When monoclinic Y2MoO5(O2) [P2/c] is calculated with r2SCAN+rVV10, the net magnetic moment is 0.00 μB per atom.
When triclinic Ba4CuInBi4 [P-1] is calculated with r²SCAN, the net magnetic moment is 0.00 μB per atom.
We ran r2SCAN+rVV10 on orthorhombic LaInSe3 [Cmcm] and found that its net magnetic moment is 0.00 μB per atom.
When cubic GaTa3N6 [Ia-3] is calculated with r²SCAN, the net magnetic moment is 0.00 μB per atom.
When orthorhombic CaV4CoInSi [Pmma] is calculated with r²SCAN (remark: the magnetic order is undecided), the net magnetic moment is 0.04 μB per atom.
We ran r²SCAN on rhombohedral Co8Ni5 [R-3m] and found that its net magnetic moment is 1.45 μB per atom.
We ran r²SCAN on monoclinic TbZrVO6 [P2/c] (remark: 4f moments left out) and found that its net magnetic moment is 0.00 μB per atom.
When trigonal Nb3Fe8Zn [P3m1] is calculated with r²SCAN, the net magnetic moment is 0.00 μB per atom.
We ran r²SCAN on brezinaite (Cr3S4) [C2/m] and found that its net magnetic moment is 0.00 μB per atom.
We ran r2SCAN+rVV10 on tetragonal CaB3Te [I4/mmm] and found that its net magnetic moment is 0.00 μB per atom.
We ran r²SCAN on tetragonal Li4CuTiSi2O9 [P4mm] and found that its net magnetic moment is 0.00 μB per atom.
We ran r²SCAN on tetragonal TiW7 [P4/mmm] and found that its net magnetic moment is 0.00 μB per atom.
We ran r²SCAN on monoclinic Ag2Zn2O5 [P21/c] and found that its net magnetic moment is 0.00 μB per atom.
We ran r²SCAN on trigonal Zr4Mn6InGa [P-3m1] and found that its net magnetic moment is 0.00 μB per atom.
We ran r2SCAN+rVV10 on Zn2ZrS4 [Cm] and found that its net magnetic moment is 0.00 μB per atom.
We ran r²SCAN on monoclinic Hf5C2 [Cm] and found that its net magnetic moment is 0.00 μB per atom.
We ran r²SCAN on monoclinic Cr3SnS3 [Cm] and found that its net magnetic moment is 0.00 μB per atom.
We ran r²SCAN on NiPd2 [Pnma] and found that its net magnetic moment is 0.54 μB per atom.
When monoclinic W4Zn3 [Cm] is calculated with r²SCAN, the net magnetic moment is 0.00 μB per atom.
We ran r²SCAN on Nb3N4 [Fd-3m] and found that its net magnetic moment is 0.00 μB per atom.
We ran r²SCAN on tetragonal BaMn2O4 [I41/a] and found that its net magnetic moment is 0.00 μB per atom.
We ran r²SCAN on trigonal CsMnIrH6 [P3m1] (remark: the magnetic order is undecided) and found that its net magnetic moment is 0.56 μB per atom.
When monoclinic Mg6Ti2O9 [C2/m] is calculated with r2SCAN+U, the net magnetic moment is 0.00 μB per atom.
When MgTaO [P4/nmm] is calculated with r²SCAN, the net magnetic moment is 0.00 μB per atom.